Computed values

a pair of neutral Se and Pt atoms in vacuum (lowest electronic state found, the interaction energy over the bare nuclei's repulsion) was studied in scalar-relativistic r2SCAN (remark: not checked against measurements), where its screening function at r = 0.8 Å equals 0.0116, its screening function at r = 0.9 Å equals 0.00803 and its screening function at r = 1 Å equals 0.00553.
An O atom (bonded to 3 Ga at 1.85 to 1.97 Å) in low-density amorphous structure of InGaZnO4 at 4.75 grams per cubic centimetre (defect-free, quenched sample 8) was studied in DFT-r2SCAN (remark: such values missed their lab check; a learned potential made the glass), where its ¹⁷O QCC (C_Q) equals 3.75 MHz and its EFG tensor asymmetry equals 0.07.
Within DD-r2SCAN, Pt on Mg's site in MgO (space group Fm-3m) (in its lowest form at each charge) (remark: the supercell may bias an open shell's anisotropy; not checked against measurements) is found to have a lowest eigenvalue of the elastic dipole tensor in charge state +1, with the Fermi level at the VBM (positive for lattice expansion) of 2.7 eV, a second-largest principal value of the elastic dipole tensor P_ij at q = +1 with the Fermi level at the valence band edge (positive sign for expansion) of 2.7 eV and a maximum eigenvalue of the elastic dipole tensor P_ij for q = +1 and E_F = E_VBM (positive = expansive) of 11.3 eV.
Pd on Hf's site in monoclinic HfO2 (space group P21/c) (net spin 0 μB at charge 0 and 1 μB at charge -1) was studied in HISS, where its mass-weighted displacement ΔQ between charge states 0 and -1 equals 2.23 amu^½ Å and its largest shift in atomic position between the relaxed 0 and -1 charge states equals 0.24 Å.
The reaction O-H* + Ru(EtCp)2 → O-Ru(EtCp)* + EtCpH (Ru(EtCp)2 = bis(ethylcyclopentadienyl)ruthenium) at a full inhibitor layer of (3-aminopropyl)triethoxysilane (bound by APTES + H* → SiC7H18NO2* + C2H6O; 1.4 per nm²), less one molecule per cell, on OH-terminated amorphous SiO2 (4.1 OH nm⁻²) (1.45 nm² cell, gas at 10 Pa) was studied in transition-state theory on rev-vdW-DF2//r2SCAN+rVV10 (remark: not checked against measurements; one patch of a glass that a learned potential made; the slab has a lower form; with estimated vibrations), where its Arrhenius activation energy at 250 °C, relative to the adsorbed state equals 2.34 eV, its log10 of the rate constant from the adsorbed state in s⁻¹ at 250 °C equals -11.5, its log10 of the back-reaction rate constant in s⁻¹ at 250 °C equals 4.2, its k_B T² d ln k_des/dT for the gaseous product at 250 °C equals 1.36 eV, its log10 of the desorption rate constant of the gaseous product in s⁻¹ at 250 °C equals 4.6 and its log₁₀ of the forward reaction rate per surface site (s⁻¹) at 250 °C, back reaction ignored equals -16.3.
Within rev-vdW-DF2, PtF4 (space group Fdd2) (remark: has imaginary modes) is found to have a maximum phonon frequency without LO-TO splitting of 641 cm⁻¹, a ZPE of 0.056 eV per atom and a molar vibrational entropy at 298 K (per mole of formula units) of 122.5 J/(mol K).
SrCu4As2 (space group R-3m) (r2SCAN structure) was studied in HSE06 + Boltzmann transport with a constant mean free path (remark: not checked against measurements), where its transverse orbital magnetoresistance ratio averaged over three axes for field times mean free path of 100 T nm equals 1.3 %, its transverse orbital magnetoresistance ratio averaged over three axes for field times mean free path of 1000 T nm equals 51 %, its longitudinal orbital magnetoresistance Δρ/ρ at Bℓ = 100 T nm, averaged over three axes equals 0.53 % and its longitudinal orbital magnetoresistance Δρ/ρ at Bℓ = 1000 T nm, averaged over three axes equals 17 %.
WOCl4 adsorbed on Ru(0001) precovered with 1 ML H in fcc hollows (coverage 0.99 per nm², intact) was studied in r2SCAN+rVV10, where its Q_Bader(adsorbate), net equals -0.20 e and its adsorption-induced work function change equals 0.71 eV.